According to rev-vdW-DF2, adsorbed Al(CH3)2Cl on Al3Sc(111) (mixed Al/Sc termination, 10.3 Sc/nm² preadsorbed) (1.16 nm² of surface per periodic cell) (remark: the surface itself rearranges; the program warned about an electronic state; an adsorbed state may be short-lived; it may split as it lands) has a shortest interfacial Al–Sc bond, adsorbate Al to surface Sc of 2.72 angstrom, a shortest interfacial C–Sc bond, adsorbate C to surface Sc of 2.32 angstrom, a shortest interfacial Cl–Sc bond, adsorbate Cl to surface Sc of 2.47 angstrom, an adsorbate Al–C bond length of 2.13 angstrom and an adsorbate Al–Cl bond length of 2.47 angstrom.